DFT results

ferroelectric orthorhombic hafnium oxide, complex formed by a H interstitial and Al on the Hf site, charge +1, spin 1/2, about C1 symmetry, nucleus: O with 3 Hf at 2.08 to 2.20 Å and 1 O at 2.29 Å, 2.29 Å from the atom with the most spin
functional: PBEsol on HSE06 geometries
remark: a lower, rearranged state exists; the electron may be partly the host's own
isotropic part of the ¹⁷O hyperfine tensor: -33.5 MHz
¹⁷O anisotropic hfi parameter (A∥ − a)/2: -51.1 MHz
¹⁷O C_Q: -4.10 MHz
Voronoi atomic spin population ρ: 0.327 electrons

alpha-alumina, complex formed by Y on the Al site and Cl on the O site, charge 0, spin 1/2, about C1 symmetry, nucleus: O with 3 Al at 1.79 to 1.90 Å and 1 Y at 2.09 Å, 2.09 Å from the atom with the most spin
functional: PBEsol on HSE06 geometries
remark: this charge is never the stable one
isotropic part of the ¹⁷O hyperfine tensor: -9.52 MHz
¹⁷O anisotropic hfi parameter (A∥ − a)/2: -2.26 MHz
¹⁷O C_Q: 2.93 MHz
Voronoi atomic spin population ρ: 0.029 electrons

low quartz (silica), complex formed by a Cu interstitial and S on the O site, charge 0, spin 1/2, about C1 symmetry, nucleus: O with 2 Si at 1.61 to 1.63 Å, 3.4 Å from the atom with the most spin
functional: DFT-HSE06
remark: this charge is never the stable one
isotropic part of the ¹⁷O hyperfine tensor: -11.2 MHz
¹⁷O anisotropic hfi parameter (A∥ − a)/2: -2.78 MHz
¹⁷O C_Q: -5.31 MHz
asymmetry of the EFG tensor: 0.32
Voronoi atomic spin population ρ: 0.017 electrons
spin-up minus spin-down s occupation in the atom's PAW sphere: 0.001 electrons

MgO (Fm-3m), Rh on Mg's site, charge +2, spin 1/2, about D4h symmetry, nucleus: O with 6 Mg at 2.05 to 2.13 Å, 4.68 Å from the atom with the most spin, mean of 8 alike
functional: r2SCAN on HSE06 geometries
remark: in a test radical the isotropic part was over 25% off the all-electron value
isotropic part of the ¹⁷O hyperfine tensor: -0.43 MHz
¹⁷O anisotropic hfi parameter (A∥ − a)/2: -0.53 MHz

β-gallium oxide (C2/m, No. 12), complex formed by Mg on the Ga site and Be on the Ga site, charge -1, spin 1/2, on the Ga site with 4 O at a mean 1.84 Å and the Ga site with 6 O at a mean 2.00 Å, about C1 symmetry, nucleus: O with 1 Be at 1.66 Å and 2 Ga at 1.93 Å, 2.63 Å from the atom with the most spin
functional: DFT-HSE06
isotropic part of the ¹⁷O hyperfine tensor: -5.44 MHz
¹⁷O anisotropic hfi parameter (A∥ − a)/2: -7.92 MHz
¹⁷O C_Q: 4.74 MHz
asymmetry of the EFG tensor: 0.09
Voronoi atomic spin population ρ: 0.044 electrons
spin-up minus spin-down s occupation in the atom's PAW sphere: 0.001 electrons

monoclinic ZrO2 (P21/c), Al on Zr's site next to N on O's site, charge -1, spin 1/2, on the O site with 3 Zr at a mean 2.09 Å, about C1 symmetry, nucleus: O with 1 Al at 1.86 Å and 2 Zr at 2.02 to 2.14 Å, 2.76 Å from the atom with the most spin
functional: PBEsol on HSE06 geometries
remark: this charge is never the stable one
isotropic part of the ¹⁷O hyperfine tensor: -4.97 MHz
¹⁷O anisotropic hfi parameter (A∥ − a)/2: -3.60 MHz
¹⁷O C_Q: -0.71 MHz
Voronoi atomic spin population ρ: 0.022 electrons

ordered Hf0.5Zr0.5O2 (Pc, No. 7), complex formed by Sr on the Hf site and Sr on the Hf site, polar orthorhombic phase, Hf and Zr in alternate (001) planes, charge -1, spin 1/2, about C1 symmetry, nucleus: O with 1 O at 2.06 Å, 2 Hf at 2.16 to 2.28 Å and 2 Zr at 2.16 to 2.38 Å, 2.06 Å from the atom with the most spin
functional: r2SCAN on HSE06 geometries
remark: this charge is never the stable one; in a test radical the isotropic part was over 25% off the all-electron value
isotropic part of the ¹⁷O hyperfine tensor: -91.1 MHz
¹⁷O anisotropic hfi parameter (A∥ − a)/2: -59.8 MHz